According to PBEsol, monoclinic W3Ge2Si4 in C2/m (+4.5% shear deformation between [001] and [010]) has an average distance from each atom to its closest neighbor of 2.589 Å, a shortest Si nearest-neighbour distance of 2.579 Å and a longest center-to-vertex distance in the Si coordination polyhedron of 2.719 Å.
According to r²SCAN, trigonal CaFe2Ge2O8 in P-3 has a maximum atom-resolved spin moment of 4.040 μB.
According to GFN1-xTB (tight binding), monoclinic ordered Ge0.5Si2.5N4 in Pm ((001) in-plane biaxial strain of +1.5%) has a calculated lowest direct bandgap of 3.958 eV.
According to PW91, LiNiZn2 in Fm-3m has an electronic DOS in a window of about ±0.2 eV centered on the Fermi energy of 0.395 states/eV per atom and a mean magnitude of the group velocity on the Fermi surface of 7.968 10⁵ m/s.